Calculated properties

## hexagonal Nb₄H₃Se₂S₆ (P6₃/mmc)
r2SCAN+rVV10 results
calculated difference between the minimum direct gap and the fundamental band gap of the freestanding monolayer: 0.73 eV
depth of the highest occupied state below the vacuum level in an isolated layer: 6.24 eV
vacuum level difference across the freestanding monolayer: 0.00 eV
calculated band gap increase from bulk to freestanding monolayer: 0.48 eV
areal magnetization of an isolated monolayer: 2.6 μB per nm²

## orthorhombic SiS (Pnma)
r2SCAN+D4 results
calculated difference between the minimum direct gap and the fundamental band gap of the freestanding monolayer: 0.06 eV
depth of the highest occupied state below the vacuum level in an isolated layer: 5.50 eV
vacuum level difference across the freestanding monolayer: 0.00 eV
calculated band gap increase from bulk to freestanding monolayer: 1.61 eV
areal magnetization of an isolated monolayer: 0 μB per nm²